First-principles data

| compound | space group | system | functional | remark | result |
|---|---|---|---|---|---|
| the aqueous cleavage of the Si-Ge bond of Si(GeH3)2F-GeH3 (a cluster model of SiGe) by HF | - | 3 further explicit waters, etchant at 1 mol/L, associative path | LC-ωPBE-D3(BJ)/SMD//B3LYP-D4 | this method missed its lab check | Gibbs energy of the reactant complex relative to the separated reactants (25 °C) 29.6 kJ/mol; Gibbs energy of the first transition state relative to the separated reactants (Si-F forms and 2 H transfers, 25 °C) 37.2 kJ/mol; Gibbs energy of the intermediate relative to the separated reactants (adduct, 25 °C) 30.6 kJ/mol; Gibbs energy of the second transition state relative to the separated reactants (Si-Ge breaks and H transfer, 25 °C) 95.2 kJ/mol; Gibbs energy of the product complex relative to the separated reactants (25 °C) -51.1 kJ/mol |
| a-InZnO (In:Zn = 1:3) | - | O atom (bonded to 4 Zn; 3.87 Å from the defect) at an O vacancy holding two H (charge +2; as one H on metal and a hydroxyl; the missing O was bonded to 2 In and 2 Zn; nearest metals Zn at 1.8 Å, Zn at 2.3 Å, In at 2.5 Å, In at 2.6 Å and Zn at 2.8 Å) | DFT (r2SCAN) | not checked against measurements; a learned potential made the glass; without the cell's charged background, about 0.2 eV higher per unit of positive charge; with the core hole its sign may differ | initial-state O 1s binding-energy shift (relative to its element's mean in the defect-free film) -0.35 eV; initial-state O 1s binding-energy shift (relative to the same atom without the defect) 0.18 eV |
| gas-phase reaction TiCl2(NH2)2 → TiCl2(NH2) + NH2 | - | - | a collision-limit estimate on PBE0-D3(BJ) | not checked against measurements | log10 of an upper bound on the high-pressure rate constant in s⁻¹ (200 °C) -17.7; log10 of an upper bound on the high-pressure rate constant in s⁻¹ (300 °C) -11.5; log10 of an upper bound on the high-pressure rate constant in s⁻¹ (400 °C) -7.2 |
| the gas-phase reaction Sc(dmp)3 → Sc(dmp)2 + dmp | - | dmp: 3-dimethylaminopropyl | a collision-limit estimate on PBE0-D3(BJ) | not checked against measurements; the functionals disagree widely | log10 of an upper bound on the high-pressure rate constant in s⁻¹ (200 °C) -10.7; log10 of an upper bound on the high-pressure rate constant in s⁻¹ (300 °C) -4.9; log10 of an upper bound on the high-pressure rate constant in s⁻¹ (400 °C) -0.9 |
| hexagonal BaPd$_5$ | P6/mmm, #191 | r2SCAN-relaxed structure | hybrid DFT (HSE06) | - | mean Fermi velocity 5.18 ×10⁵ m/s |
| oxygen-vacancy–nitrogen complex near the interface of an amorphous Al$_2$O$_3$ film on amorphous InGaZnO$_4$ | - | 2.5 angstroms inside the InGaZnO$_4$ (amorphous) from interface 2 | hybrid DFT (HSE06) | one site in one model; a nearby site is lower; a lower state of another sort isn't counted; a lower structure may be missing; includes a wider rearrangement of the stack; an unsure charge correction; not checked against measurements | passivation reaction energy (negative if exothermic) exchanging atoms with N2 molecules (Fermi level at mid-gap of amorphous InGaZnO4) 0.64 eV; passivation reaction energy (negative if exothermic) from NH3, releasing 3/2 H2 (Fermi level at mid-gap of amorphous InGaZnO4) 1.75 eV |
| Mg-Si co-doped wurtzite AlN with 8.33% Mg and 8.33% Si on the cation sites | - | cell and ions relaxed to zero stress, single Al$_{40}$Mg$_4$Si$_4$N$_{48}$ SQS cell | DFT (PBEsol) | the same calculation in r2SCAN+rVV10 missed its lab check | electromechanical coupling kt² 7.7 % |
| amorphous InGaZnO$_4$ | - | O vacancy (charge +1; the missing O was bonded to 1 In, 1 Ga and 2 Zn; nearest metals Ga at 1.9 Å, Zn at 2.2 Å, Zn at 2.3 Å, In at 2.5 Å and Zn at 3.3 Å) | HSE06 on r2SCAN geometries | not checked against measurements; a learned potential made the glass; it may ionize in a larger cell; this form is never the stable one in HSE06 | standard deviation of the whole ESR pattern from In, Ga and H hyperfine splittings 71.8 mT; standard deviation of the whole ESR pattern from In, Ga and H hyperfine splittings (without the nucleus that adds most) 29.6 mT; participation ratio of the spin (as a share of a cell of about 170 atoms) 0.040 |
| gas-phase dissociative ionization e⁻ + SnHEt2 → SnEt2⁺ + H + 2 e⁻ | - | - | r2SCAN-D4//ωB97X-D3(BJ) | not checked against measurements | thermochemical threshold energy at 0 K 9.31 eV |
| gaseous Ir(iPr-amd)(CO)2 | - | name: dicarbonyl(N,N'-diisopropylacetamidinato)iridium | ωB97M-V//ωB97X-D3(BJ) | - | C 2p share of the extra electron's orbital in the relaxed anion 39 %; Ir 5d share of the extra electron's orbital in the relaxed anion 20 %; O 2p share of the extra electron's orbital in the relaxed anion 14 %; C 2s share of the extra electron's orbital in the relaxed anion 7 %; N 2p share of the extra electron's orbital in the relaxed anion 4 %; share of the extra electron's orbital in the relaxed anion that lies outside the free atoms' occupied shells 13 % |
| monoclinic (P21/c) ZrO2 with Sc on 3.12% of the cation sites and Nb on 3.12% of the cation sites | - | stress-free, one quasi-random Zr30ScNbO64 cell | DFT (LDA) | not checked against measurements | shortest edge of the pseudocubic cell 5.077 Å; middle edge of the pseudocubic cell 5.174 Å; longest edge of the pseudocubic cell 5.233 Å |
| 4H-carborundum | - | Ag interstitial, μ$_{tot}$(q = 0) = 1 μB, μ$_{tot}$(q = -1) = 0 μB, q = 0 in a metastable atomic configuration | hybrid DFT (HSE06) | one charge is never the lowest (negative U) | transition level above valence band (0/-1) 2.08 eV; transition level below conduction band (0/-1) 1.06 eV |
| In_4 cluster on monolayer WSe$_2$ | - | most stable structure located, not reacted with the substrate | r2SCAN+rVV10 | this method missed its lab check | binding energy per atom against isolated adatoms (positive if bound) 0.78 eV; energy to detach one atom as an isolated adatom 1.58 eV; binding energy per atom against free atoms (positive if bound) 1.69 eV; energy to split into adsorbed clusters of 2 and 2 atoms 1.90 eV |
| bcc columbium | - | V$_\text{Nb}$-mediated Zn$_\text{Nb}$ diffusion, path: the lowest for long-range travel | DFT (r2SCAN) | an unconfirmed saddle; the same calculation in PBEsol missed its lab check | migration volume (positive if pressure raises the barrier) 2.0 Å³; slope of the migration barrier with tensile biaxial strain in the (110) plane (minimum over orientations) -70 meV/%; slope of the migration barrier with tensile biaxial strain in the (110) plane (maximum over orientations) 50 meV/%; slope of the migration barrier with tensile strain under uniaxial stress along [100] -7 meV/% |
| wurtzite aluminium nitride | P6$_3$mc, #186 | Ce-on-Al substitution, q = +1, w/o free-carrier scattering, directional avg. | r2SCAN + T-matrix and Boltzmann transport | this method missed its lab check on dopants that give free carriers; the defect's scattering is probably a little low | threshold defect concentration (lowering the lattice thermal conductivity at 300 K by 10%) 1.5e+18 cm⁻³; threshold defect concentration (lowering the lattice thermal conductivity at 300 K by 50%) 3.6e+19 cm⁻³ |
| Cu$_2$O(100) surface bearing 5.6 bridging OH groups per nm², representing the native oxide of copper | - | tetrakis(dimethylamido)molybdenum adsorbed, 1.43 nm² surface unit cell, gas-phase pressure of 10 Pa | transition-state theory on r2SCAN+rVV10 | not checked against measurements | log10 of the equilibrium fractional coverage by the intact molecule, ignoring reactions (250 °C) -4.0 |
| amorphous Ga-Zn oxide (Ga:Zn = 5:1) | - | Ga atom (neighbours O at 1.82, 1.86, 1.87 and 1.95 Å; nearest metal Ga at 2.98 Å; 4.5 Å from the defect) at an O vacancy holding one H (charge 0; as H on metal; the missing O was bonded to 3 Ga; nearest metals Ga at 1.5 Å, Ga at 1.8 Å, Ga at 2.1 Å, Ga at 3.2 Å and Ga at 3.7 Å) | DFT (r2SCAN) | not checked against measurements; a learned potential made the glass; this method's Ga and In couplings were 30 to 70% too small in two measured radicals; the isotropic part lacks core polarization; this form is never the stable one in HSE06 | isotropic ⁶⁹Ga hyperfine coupling 63.4 MHz; principal ⁶⁹Ga hyperfine value (smallest in size) 60.7 MHz; principal ⁶⁹Ga hyperfine value (middle in size) 61.3 MHz; principal ⁶⁹Ga hyperfine value (largest in size) 68.3 MHz |
| Mn2(CO)10 adsorbed on hydroxylated α-Al2O3(0001), with 15.3 bridging OH per nm² | - | coverage 0.73 per nm², intact | r2SCAN+rVV10 | - | deformation energy of the surface 0.03 eV; deformation energy of the adsorbate 0.02 eV; interaction energy of the deformed adsorbate and surface -0.67 eV; nonlocal dispersion term of the adsorption energy -0.45 eV |
| anatase TiO2 with 2 Ga for Ti and 1 W for Ti in 8 formula units | - | lowest arrangement found, stress-free, space group Cm, the ideal anatase cell's axes a ≤ b | PBEsol on r2SCAN+rVV10 geometries | this method missed its lab check | optical permittivity along a 6.00; optical permittivity along b 5.94; optical permittivity along c 5.65 |
| near-interface regular oxygen atom, a-Al$_2$O$_3$ on a-InGaZn$_4$O$_7$ | - | 0.4 Å into the amorphous Al2O3 from interface 2, total charge +1, reaction: O-H → H on another O, sought towards the channel's middle | DFT (r2SCAN) | one path at one site in one model; only H's modes are counted; not checked against measurements | zero-point correction to the forward barrier (with hydrogen) -0.149 eV; zero-point correction to the forward barrier (with deuterium) -0.105 eV; zero-point correction to the reverse barrier (with hydrogen) -0.143 eV; zero-point correction to the reverse barrier (with deuterium) -0.101 eV; zero-point correction to the reaction energy (with hydrogen) -0.005 eV; zero-point correction to the reaction energy (with deuterium) -0.004 eV |
| Cl substituting for Ru at the coincidence interface of RuAl(110) with Ti(0001) | - | one solute atom per 1.26 nm², matched at 10:18 surface cells, rotated by 5.3°, Ti strained by -2.2% and -4.2% | DFT (PBEsol) | not checked against measurements; an idealized interface, with no sites tried inside the Ti; a lower structure may exist; a lower, rearranged form isn't counted | segregation energy from a substitutional site in bulk RuAl (negative if bound) (most stable site) -1.41 eV |
| diamond cubic elemental silicon | Fd$\bar{3}$m, #227 | defect pair of a substitutional B atom and a Cr interstitial, global-minimum configuration found for each charge state | DD-r2SCAN | - | lowest principal value of the elastic dipole (positive if it expands the crystal) (charge +1, Fermi level at the valence band top) -8.1 eV; middle principal value of the elastic dipole (positive if it expands the crystal) (charge +1, Fermi level at the valence band top) -4.7 eV; highest principal value of the elastic dipole (positive if it expands the crystal) (charge +1, Fermi level at the valence band top) -3.0 eV |
| SiH$_3$N(CH$_3$)$_2$ adsorbed on the (110) facet of tetragonal-phase MoSi$_2$ terminated by molybdenum and silicon | - | - | detailed balance with unit sticking on rev-vdW-DF2 | this method missed its lab check on binding energies; some starts fell apart, so it may be short-lived | log10 of the desorption rate constant in s⁻¹ (200 °C) -0.5; log10 of the desorption rate constant in s⁻¹ (300 °C) 2.7; log10 of the desorption rate constant in s⁻¹ (400 °C) 5.0 |
| α-cristobalite SiO2(101) with 4.9 single silanols per nm² | - | B atom (bonded to 3 H, and to O of the surface) of intact adsorbed BH3, coverage 0.61 per nm² | r2SCAN ΔSCF on r2SCAN+rVV10 geometries | its lab check passed, but had no case like this | core-level B 1s binding energy (from the vacuum level of the adsorbate-free surface, calibrated to one measured line) 194.90 eV |